Simulation summary

compound	symmetry	system	theory	remark	result
orthorhombic Al2B3P5	Imm2	-	HSE06	-	calculated smallest direct gap 0.884 eV
cubic AgAuCaY	F-43m	-	TPSS	-	density of states within about 0.2 eV of the Fermi level 0.695 states/eV per atom; mean Fermi velocity 5.691 10⁵ m/s
tetragonal As2CoHfSr	I-4m2	-	r2SCAN	-	magnetic moment 0.21 μB per atom
tetragonal Ag3TaTi4	P4/mmm	-	EAM (force field)	-	volume 17.8 Å³ per atom
TiTa2Nb3	P4/mmm	+1.5% uniaxial strain along [110]	HSE06	-	lowest optical phonon at the zone centre (negative if imaginary) 39.67 cm⁻¹
monoclinic Hg2MgS6Zn3	Cm	-	r2SCAN	-	formation energy -0.82 eV per atom
Cs2NaAlCl6	Fm-3m	-	WC	-	calculated smallest direct gap 4.040 eV
cubic CaInPdRu	F-43m	-	HSE06	-	formation energy -0.28 eV per atom
HP1-SiS2	P21/c	at 8 GPa	HSE06+D3	-	lowest optical phonon at the zone centre (negative if imaginary) 102.9 cm⁻¹
Nb2V3Al	R-3m	-	PBEsol	doubtful	resistivity from phonons at 300 K (in the basal plane) 104.2 μΩ cm; resistivity from phonons at 300 K (along c) 79.96 μΩ cm; electron-phonon coupling constant λ 1.487; electrons' mean free path at 300 K 1.271 nm
monoclinic Al4S2Se3	C2/m	-	LDA	-	density of states within about 0.2 eV of the Fermi level 0.224 states/eV per atom
orthorhombic Ag10AuPt	Fmmm	-1.5% biaxial strain in the (100) plane	r2SCAN	-	volume 16.9 Å³ per atom
tetragonal F6MgRa2	I4/mmm	-	PBEsol	doubtful	hole mass (harmonic mean over directions) 3.000 m_e
GaAl4Sb5	I-4	-	PET-MAD-S 1.6 (machine-learned potential)	-	lowest optical phonon at the zone centre (negative if imaginary) 70.63 cm⁻¹; mean lattice thermal conductivity at 300 K 32.19 W/(m K); lattice thermal conductivity across the c axis at 300 K 32.69 W/(m K); lattice thermal conductivity along the c axis at 300 K 31.18 W/(m K); mean lattice thermal conductivity at 300 K with a single isotope of each element 32.73 W/(m K)
KVBr6	F-43m	-	r2SCAN	doubtful	hole mass (harmonic mean over directions) 1.181 m_e
tetragonal CrV4	I4/m	-	SevenNet-l3i5 (machine-learned potential)	-	formation energy -0.07 eV per atom
tetragonal CsRbS	P4/nmm	-	PBEsol	-	electron effective mass 0.35 electron masses
rhombohedral AtCa2O6Rb	R-3	on the lattice of RbSr2O6At	PBEsol	without LO-TO splitting	highest zone-center phonon 631 cm⁻¹
monoclinic Cd3In3P3S2Se	Cm	-	rev-vdW-DF2	-	electron effective mass 0.04 electron masses
Ge4S3Te	R3m	-	PBEsol	doubtful: the cell is unstable against strain in DFT	elastic constant C11 48.72 GPa; elastic constant C12 70.94 GPa; elastic constant C13 8.39 GPa; elastic constant C33 42.16 GPa; elastic constant C44 13.24 GPa
orthorhombic CaGa2Zn2	Fmmm	-	HSE12	-	calculated band gap 0.00 eV
tetragonal Pt2SbTi2Tl	I-42d	-	PBEsol	-	elastic constant C13 118.2 GPa; elastic constant C33 202.2 GPa; elastic constant C44 58.62 GPa; Poisson's ratio (Hill average) 0.343; longitudinal speed of sound in a polycrystal 4.336 km/s; transverse speed of sound in a polycrystal 2.122 km/s
Zn3In2Se6	R3	-	PET-OMat-S+D3(BJ) (machine-learned potential)	-	volume 25.3 Å³ per atom
monoclinic Ba2Ge3Rh2Si3	C2	-0.75% uniaxial strain along [001]	HSE06	-	calculated band gap 0.00 eV
trigonal Mn2Ni9Pt	P-3m1	-	PET-OMat-S (machine-learned potential)	-	volume 11.6 Å³ per atom
orthorhombic CoGe4Hf2TiV4	Amm2	at 5 GPa	HSE06	-	density of states within about 0.4 eV of the Fermi level 0.457 states/eV per atom
Cu2TeCl6	R-3	-	rVV10	without LO-TO splitting	highest zone-center phonon 248 cm⁻¹
trigonal Al5Pt	P-3m1	-	PET-OMat-S (machine-learned potential)	-	formation energy -0.26 eV per atom
tetragonal In3P2Sb	P-4m2	-	r2SCAN	-	volume 28.7 Å³ per atom
monoclinic Nb2O3	C2/c	-	SevenNet-l3i5 (machine-learned potential)	-	volume 11.6 Å³ per atom
monoclinic PbSiSnSr2	Pm	-2.4% biaxial strain in the (010) plane	optB88-vdW	-	density of states within about 0.2 eV of the Fermi level 0.370 states/eV per atom; energy relative to the unstrained cell 9.167 meV/atom; mean in-plane stress, positive in tension -2.126 GPa
Rb2K3NaO2Te	Pmm2	-	SevenNet-0 (machine-learned potential)	without LO-TO splitting	highest zone-center phonon 355 cm⁻¹